crystal; symmetry; case; theory; remark; result
splitting of surface-bound N2H4 into 2 surface-bound NH2 fragments on molybdenum(110) with a pre-existing chlorine coverage of 8.9 atoms per nm²; -; 1.12 nm² cell; r2SCAN+rVV10//rev-vdW-DF2; "not checked against measurements; the layer rearranges into a higher form than its reference, and a lower one may exist"; reaction energy with each species adsorbed separately -1.67 eV
amorphous TiO2 with 4.1×10¹⁴ OH/cm²; -; "H2O adsorbed on a full inhibitor layer of acetylacetone (enol) (bound by Hacac + OH* → C5H7O2* + H2O; 2.0 per nm²), 1.46 nm² cell"; transition-state theory on optB88-vdW//r2SCAN+rVV10; "r2SCAN+rVV10 missed its lab check on layers' densities and losses; one patch of a glass that a learned potential made"; "Arrhenius desorption activation energy of the intact molecule at 250 °C 0.61 eV; common logarithm of k_des in s⁻¹ for the molecularly adsorbed species leaving intact at 150 °C 8.6; common logarithm of k_des in s⁻¹ for the molecularly adsorbed species leaving intact at 250 °C 10.0; common logarithm of k_des in s⁻¹ for the molecularly adsorbed species leaving intact at 350 °C 10.9; common logarithm of k_des in s⁻¹ for the molecularly adsorbed species leaving intact at 450 °C 11.6"
the gas-phase dissociative ionization e⁻ + InCl2(OSiH3) → InCl(OSiH3)⁺ + Cl + 2 e⁻; -; -; ωB97M-V//ωB97X-D3(BJ); not checked against measurements; E_th (thermochemical, 0 K) 11.60 eV
missing O atom near the interface of an Al2O3 film on Al0.25Ga0.75N(0001); -; 2.7 Å into the amorphous Al2O3 from interface 1, the Ga face, (0001), of Al0.25Ga0.75N against Al2O3, total charge +1, reaction: H in the O vacancy → the vacancy + H on a nearby anion; HSE06 + transition-state theory with a kT/h prefactor; "one path at one site in one model; not checked against measurements"; "log10 k_f (k_f in s⁻¹, ZPE-corrected) at 125 °C -16.3; log10 k_f (k_f in s⁻¹, ZPE-corrected) at 400 °C -4.2; log10(k_reverse [s⁻¹]) at 125 °C, incl. ZPE 10.6; log10(k_reverse [s⁻¹]) at 400 °C, incl. ZPE 11.8"
magnesium- and hafnium-codoped wurtzite AlN, with 16.7% and 16.7% of cation sites occupied, respectively; -; (0001) film at +1% biaxial strain, one quasi-random Al32Mg8Hf8N48 cell; HSE06 on r2SCAN+rVV10 geometries; this method missed its lab check; calculated energy band gap (counting any defect levels) 3.39 eV
1T-iridium ditelluride; -; r2SCAN structure; r2SCAN; without dispersion, so weakly bound layers or chains may lie too far apart; "ρλ along the a axis at constant λ 11.8 ×10⁻¹⁶ Ω m²; ρ₀λ product along c (constant mean free path approximation) 23.2 ×10⁻¹⁶ Ω m²; resistivity times electron mean free path (same λ for all states, from the directional mean of the conductivity) 14.1 ×10⁻¹⁶ Ω m²"
gaseous Te(iPr); -; name: isopropyltellurium; ωB97X-D3(BJ); a structure keeps a stray imaginary mode; "Hirshfeld charge q(Te) 0.03 e; Hirshfeld charge of the iPr ligand -0.03 e; Hirshfeld ρ_s(Te) 0.93; Hirshfeld spin population on the isopropyl ligand 0.07"
monoclinic hafnium oxide; No. 14; Si_Hf–Va_O pair, charge +2, at a 3-fold site of O and a 4-fold site of O, C1 symmetry, local vibrational mode: the highest of 2; r2SCAN; "its lab check passed, but had no case like this; may lie within the host's longitudinal optical band"; Δω_harm (²⁸Si→³⁰Si at defect Si) -4.8 1/cm
gas-phase reaction ScCp2(NHtBu) → ScCp2 + NHtBu; -; -; ωB97M(2)//PBE0-D3(BJ); not checked against measurements; bond strength as the dissociation enthalpy at T = 298 K 365.0 kJ/mol
amorphous InGaZnO4 with a low mass density of 5.24 g cm⁻³; -; "O atom (bonded to 2 Ga and 1 Zn; 3.11 Å from the defect) at an O vacancy holding one H (charge +1; as H on metal; the missing O was bonded to 2 In, 1 Ga and 1 Zn; nearest metals Ga at 1.8 Å, Zn at 2.0 Å, In at 2.5 Å, In at 3.1 Å and In at 3.7 Å)"; HSE06 on r2SCAN geometries; "such values missed their lab check; a learned potential made the glass"; C_Q(¹⁷O) 4.86 MHz
amorphous In-Ga-Zn-O (In:Ga:Zn = 5:1:6); -; "Zn atom (bonded to 5 O; 2.93 Å from the defect) at interstitial H (charge -1; as a hydroxyl; nearest metals Zn at 2.1 Å, In at 2.4 Å, Zn at 2.5 Å, Zn at 2.6 Å and Zn at 2.9 Å)"; HSE06 on r2SCAN geometries; "such values missed their lab check; a learned potential made the glass; the structure isn't a minimum in HSE06; it may ionize in a larger cell; metals trap two of the electrons, and in HSE06 such forms are almost never as stable as charge +1; includes a lasting rearrangement of the glass; the sign means little, as η is near 1"; ⁶⁷Zn quadrupolar coupling constant C_Q -17.7 MHz
α-quartz silica; No. 154; Au_Si, charge 0, spin 1/2, about C1 symmetry, nucleus: O with 2 Si at 1.61 to 1.63 Å, 2.46 Å from the atom with the most spin; DD-PBE0 on HSE06 geometries; -; "¹⁷O isotropic hyperfine coupling constant -0.85 MHz; b(¹⁷O) in A∥ = a + 2b -6.14 MHz; eQV_zz/h at the ¹⁷O nucleus -4.89 MHz; net spin within the atom's Voronoi cell 0.031 electrons"